Computed values

[HSE06] Ba2PbTiO6 (P4/mmm): enthalpy of formation = -2.42 eV atom⁻¹
[PBE] Sm2O2Se (P-3m1): enthalpy of formation = -3.03 eV atom⁻¹
[r2SCAN] LaPtAu (F-43m): enthalpy of formation = -0.60 eV atom⁻¹
[r2SCAN+rVV10] La3ThPSe5 (Pmn21): enthalpy of formation = -2.18 eV atom⁻¹
[r2SCAN+D4] bismuth tetroxide (P2/c): enthalpy of formation = -1.13 eV atom⁻¹
[r2SCAN+rVV10] SnICl (Pmn21): enthalpy of formation = -0.86 eV atom⁻¹
[r2SCAN] Zr2SnSb3 (P21/m): enthalpy of formation = -0.59 eV atom⁻¹
[r2SCAN+rVV10] AgHgSI (Pna21): enthalpy of formation = -0.26 eV atom⁻¹
[r2SCAN] CsP2N3F2 (P31m): enthalpy of formation = -1.52 eV atom⁻¹
[PBE] Rb2LiVSe4 (Fddd): enthalpy of formation = -1.08 eV atom⁻¹
[PBE] TmNi3RuB4 (Pmn21): enthalpy of formation = -0.46 eV atom⁻¹
[r2SCAN+rVV10] rhombohedral lead zirconium oxide (R3c): enthalpy of formation = -2.76 eV atom⁻¹
[r2SCAN+U] TiV2O4 (Fd-3m): enthalpy of formation = -2.69 eV atom⁻¹
[r2SCAN+rVV10] CsMn2Cd2As3 (P63/mmc): enthalpy of formation = -0.41 eV atom⁻¹
[r2SCAN] K2Mn3Te4 (Ibam): enthalpy of formation = -0.91 eV atom⁻¹
[HSEsol] beta-silver tetraiodomercurate(II): enthalpy of formation = -0.38 eV atom⁻¹
[r2SCAN] ThMn2Al3 (P6/mmm): enthalpy of formation = -0.41 eV atom⁻¹
[r2SCAN] α-lead difluoride: enthalpy of formation = -2.51 eV atom⁻¹; vs experiment: formation enthalpy = -664 kJ/mol (orthorhombic)
[r2SCAN] Sr2ZnTeO6 (Fm-3m): enthalpy of formation = -2.22 eV atom⁻¹
[r2SCAN] BaSrCaWO6 (F-43m): enthalpy of formation = -3.03 eV atom⁻¹
[r2SCAN] RbLuTa2O7 (R3): enthalpy of formation = -3.06 eV atom⁻¹
[r2SCAN+rVV10] Ac2CdTe4 (Fd-3m): enthalpy of formation = -1.38 eV atom⁻¹
[PBE] TiReSi (P-62m): enthalpy of formation = -0.73 eV atom⁻¹
[r2SCAN] LiPdBe (P4/nmm): enthalpy of formation = -0.28 eV atom⁻¹
[r2SCAN] K2Pt2In (C2/c): enthalpy of formation = -0.34 eV atom⁻¹
[r2SCAN] LiThON (R-3m): enthalpy of formation = -2.30 eV atom⁻¹
[r2SCAN+U] Cs7V2F11 (I4/mmm): enthalpy of formation = -2.96 eV atom⁻¹
[PBE] Ta5Sb4 (I4/m): enthalpy of formation = -0.16 eV atom⁻¹
[PBE] Rh2As (Pnma): enthalpy of formation = -0.37 eV atom⁻¹
[r2SCAN+D4] CH2Cl2·H2O (P21): enthalpy of formation = -0.58 eV atom⁻¹
[PBE] Rb2LiNdH5 (P4/nmm): enthalpy of formation = -0.35 eV atom⁻¹
[r2SCAN] Tl2ScTa3O10 (Cm): enthalpy of formation = -2.79 eV atom⁻¹